First-principles data

α-Al2O3 [R-3c, rhombohedral], (Cl_O–Ga_Al) defect complex, charge 0, spin 1/2, about C1 symmetry, nucleus: O with 3 Al at 1.81 to 1.91 Å, 2.47 Å from the atom with the most spin by PBEsol on HSE06 geometries (remark: this charge is never the stable one; the sign means little, as η is near 1) -> ¹⁷O quadrupole coupling constant 2.47 MHz
zircon (O4SiZr), (F_O–La_Zr) defect complex, charge +1, spin 1/2, about C1 symmetry, nucleus: Zr with 8 O at 2.05 to 2.31 Å, 2.11 Å from the atom with the most spin by r2SCAN on HSE06 geometries (remark: the defect's images may have set the spin's place; the isotropic part is numerically unsure by about 3 MHz; the isotropic part lacks core polarization; in a test radical the isotropic part was over 25% off the all-electron value) -> isotropic ⁹¹Zr HFCC 9.04 MHz
B-doped anatase TiO2 (3 B substituting for Ti and 1 interstitial B per 16 formula units), lowest arrangement found, stress-free by HSE06 on r2SCAN+rVV10 geometries (remark: the same calculation in r2SCAN+rVV10 missed its lab check; the rutile cell can't hold a distortion that may lower it; these methods wrongly put other TiO2 phases below rutile) -> energy with the rutile phase taken as zero -16.7 meV per formula unit
amorphous InZnO_x (In/Zn = 1/2), O atom (neighbours Zn at 1.90 Å (which has 4 O), Zn at 1.91 Å (4 O), Zn at 1.92 Å (4 O); 2.16 Å from the defect) at an O vacancy (charge 0; the missing O was bonded to 2 In and 2 Zn; nearest metals Zn at 2.1 Å, Zn at 2.2 Å, In at 2.3 Å, In at 2.6 Å and Zn at 3.3 Å) by r2SCAN ΔSCF (remark: not checked against measurements; a learned potential made the glass) -> O 1s XPS binding energy shift vs. the mean over O atoms in the defect-free film -0.53 eV
unfunctionalized AlN(10-10), ordered monolayer of the phosphonic acid C18H39O3P (R-PO(OH)2 → RPO3H* + H*, R = octadecyl, H* on a surface anion), 4.32 molecules per nm², 2 per cell by optB88-vdW on rev-vdW-DF2 geometries (remark: not checked against measurements; protons moved, so the layer isn't quite the equation's product; the molecules pull a cation off the surface, and may etch it) -> average reaction energy per adsorbate (uncoated surface and gas as reference, negative = favourable) -7.92 eV
the reaction 3/2 Pt(s) + O2(g) → 1/2 Pt3O4(s) by optB88-vdW//rev-vdW-DF2 (remark: not checked against measurements) -> ZPE-uncorrected reaction energy (electronic energies only) -2.13 eV, Gibbs free energy of reaction at 200 °C and 1 bar partial pressure of each gas -1.19 eV, Gibbs free energy of reaction at 300 °C and 1 bar partial pressure of each gas -1.00 eV, Gibbs free energy of reaction at 400 °C and 1 bar partial pressure of each gas -0.82 eV
N replacing O near the interface of an amorphous Al2O3 layer on amorphous InGaZnO4, 2.6 Å into the amorphous Al2O3 from interface 2, at a site bonded to 2 Al by TASK (remark: one site in one model; a metastable level in HSE06; includes a wider rearrangement of the stack; not converged with the cell's size; an unsure charge correction; its depth differs with its charge; the same calculation in HSE06 missed its lab check) -> Fermi level above the amorphous InGaZnO4 VBM at which charge states +4 and +3 have equal formation energy 1.51 eV
a single Mg adatom on Al(100) by transition-state theory on r2SCAN+rVV10 (remark: this method missed its lab check on barriers; the prefactor is assumed, and may be tenfold off) -> rate per path of the adatom exchange mechanism with a surface-layer atom at 25 °C 4.9e+06 s⁻¹, rate per path of the adatom exchange mechanism with a surface-layer atom at 100 °C 8.7e+07 s⁻¹, rate per path of the adatom exchange mechanism with a surface-layer atom at 250 °C 2.3e+09 s⁻¹, rate per path of the adatom exchange mechanism with a surface-layer atom at 400 °C 1.4e+10 s⁻¹
bilayer of α-In2Se3-type Al2Se3 (fourfold side up) on α-In2Se3-type Al2Se3 (fourfold side down) in AbBcA CaBbC stacking, sites lettered from the bottom, anions in capitals by DFT (LDA) (remark: not checked against measurements) -> relative stacking energy, referenced to AbBcA BcAaB 9.87 meV per unit cell, interlayer distance between facing atomic planes 3.182 Å, in-plane rigid-layer mode frequency 12.2 cm^-1, interlayer breathing mode of rigid layers 25.4 cm^-1
fifth transition state in the aqueous cleavage of the Si-O bond of SiF3-OAl(OH)3⁻ (a cluster model of a silicate of Al) by H3PO4, 3 further explicit waters, etchant at 1 mol/L, associative path; at this point: Si-O breaks by ωB97M-V/SMD//B3LYP-D4 -> Wiberg bond order (WBO) of the silicon–oxygen bond to the leaving group 0.12, net atomic charge of the silicon centre from intrinsic atomic orbitals 1.98 e, IAO partial charge of the leaving oxygen atom -0.88 e
amorphous GaZnO_x (Ga/Zn = 5/1), O atom (bonded to 3 Ga; 2.75 Å from the defect) at an O vacancy holding one H (charge +1; as H on metal; the missing O was bonded to 3 Ga; nearest metals Ga at 1.6 Å, Ga at 1.9 Å, Ga at 3.0 Å, Ga at 3.2 Å and Ga at 3.6 Å) by DFT (r2SCAN) (remark: not checked against measurements; a learned potential made the glass; includes a lasting rearrangement of the glass; without the cell's charged background, about 0.2 eV higher per unit of positive charge; with the core hole its sign may differ) -> initial-state chemical shift of the O 1s binding energy from its mean in the defect-free film 0.30 eV, initial-state O 1s core-level binding energy shift relative to the same atom in the defect-free structure 0.51 eV
amorphous GaZnO_x (Ga/Zn = 1/2), O atom (neighbours Ga at 1.86 Å (which has 4 O), Ga at 2.01 Å (5 O), Zn at 2.07 Å (4 O), Zn at 2.37 Å (4 O)), defect-free, quenched sample 3, 1 eV broadening, energy scale calibrated to ZnO's measured peak by r2SCAN with half a core hole (remark: not checked against measurements; a learned potential made the glass) -> σ_peak (O K-edge absorption, 1st of 2 peaks) 1.54 Mb, O K-edge XAS intensity at the top of peak 2 of 2 (as a cross section) 0.79 Mb